Simulation summary

Task: estimate the r²SCAN+DMFT at 600 K with U = 0.5 eV, J = 0.1 eV and a fixed double counting result for Ca2PtSi2 (space group C2/m, monoclinic) (u: 0.5, j: 0.1, double counting: fixed, bands: r2scan, kelvin: 600).
Answer: share of the density of states projected onto magnetic ions at the poorer gap edge in dynamical mean-field theory (0 if there is no gap or a wide band sets it) 0.00 %

Task: estimate the r2SCAN result for Ti4CN2 (space group Cmcm, orthorhombic).
Answer: volume per atom 11 A^3/atom

Q: What does rev-vdW-DF2 give for SiTe2 (space group Ibam, orthorhombic)?
A: The interchain binding energy is 169 meV/Å and the energy of the isolated chain relative to the most stable bulk phase is 208.8 meV/Å.

Task: estimate the r2SCAN result for Sc3IrO (space group Cmcm, orthorhombic).
Answer: ρ 7.07 g cm⁻³, ΔE vs. competing phases 40 meV atom⁻¹, cohesive energy of the solid 6.19 eV per atom and density of states at the Fermi energy 0.68 per eV per atom